First-principles data

compound	case	functional	remark	Ga 2p core-level binding energy shift relative to the Ga average in the defect-free film [eV]
amorphous InGaZnO4 with a low mass density of 4.75 g cm⁻³	Ga atom (neighbours O at 1.82, 1.82, 1.84 and 1.85 Å; nearest metal In at 2.79 Å), non-defective cell, melt-quench realization 2	r²SCAN ΔSCF	not checked against measurements; a learned potential made the glass	-0.52